r²SCAN gives D022 CrNi3 an atomic volume of 10.9 Å³ per atom.
PET-OMat-S (machine-learned potential) gives A15 V3Pd an E_f of -0.12 eV/atom.
GGA-PBEsol predicts that vacancy-ordered double perovskite Rb2SeBr6 has an atomic volume of 31.9 Å³ per atom.
GGA-PBEsol predicts that Li2MoSe4 (Fd-3m) has a B0 of 32 GPa.
LDA gives C2H7NS (Cc) (remark: doubtful: it includes the strain energy of another functional's geometry) an E_f of -0.32 eV/atom.
GGA-PBEsol gives NbWAl10 (P312) an elastic stiffness coefficient c33 of 261.8 GPa, an elastic stiffness coefficient c44 of 96.71 GPa, a Hill-averaged Poisson ratio of 0.204, a longitudinal acoustic velocity (polycrystalline average) of 7.059 km s⁻¹, a transverse sound velocity vt of the polycrystalline aggregate of 4.303 km s⁻¹ and a ΘD (elastic) of 566.7 K.
r2SCAN+rVV10 predicts that Zr6AlSnC2 (Fm-3m) has a density of states within about 0.2 eV of the Fermi energy of 0.562 states/eV per atom.
PET-OMat-S (machine-learned potential) predicts that Pt3Fe2Co (Pmm2) has an E_f of -0.11 eV/atom.
MACE-MPA-0 (machine-learned potential) gives Cs2MgGe (Cmcm) an isotropic shear modulus μ (Hill approximation) of 7.12 GPa, a VRH Young's modulus of 18.01 GPa, a Hill-averaged Poisson ratio of 0.265, a longitudinal acoustic velocity (polycrystalline average) of 2.566 km s⁻¹, a transverse sound velocity vt of the polycrystalline aggregate of 1.452 km s⁻¹ and a ΘD (elastic) of 135.6 K.
r²SCAN predicts that ZrTi5N8 (Cmmm) has an atomic volume of 10.8 Å³ per atom.
BLYP gives Sc3RuIr2Al3 (P-62m) (remark: doubtful) a density of states within about 0.2 eV of the Fermi energy of 0.795 states/eV per atom.
HSE12s predicts that Y2Co2O5 (P42/m) has a total magnetic moment per atom of 0.22 Bohr magnetons per atom.
HSE06 predicts that LaScOS2 (P4/nmm) has a computed minimum direct energy gap of 0.844 eV.
r²SCAN predicts that CaMnCl5 (C2/c) has an atomic volume of 25.9 Å³ per atom.
r²SCAN gives Al8N2P4SbAs (Amm2) (-2.25% uniaxial strain along [001], other dimensions held) a density of states within about 0.4 eV of the Fermi energy of 0.041 states/eV per atom, a ΔE vs. the undeformed cell of 3.896 meV per atom and a σ (uniaxial, tension positive) of -2.939 GPa.
r²SCAN gives CuNiO2 (C2/m) (all spins aligned parallel) a total magnetic moment per atom of 0.25 Bohr magnetons per atom.